DFT results

According to r2SCAN on r2SCAN+rVV10 geometries, an O atom (in a molecule with no bond to the surface; bonded to C; accepting 2 H bonds from O) of intact adsorbed acetic acid on (101) surface of α-cristobalite SiO2 with a single-silanol density of 4.9 nm⁻² (adsorbed at an areal density of 0.61/nm²) has a Q_Bader of O (ground state) of -1.24 e, a Bader charge on O in the core-hole state, including the charge of the hole of -0.70 e and an extra electrons in the adsorbate's Bader volumes with the core hole relative to the ground state (overestimate of charge transfer) of 0.10.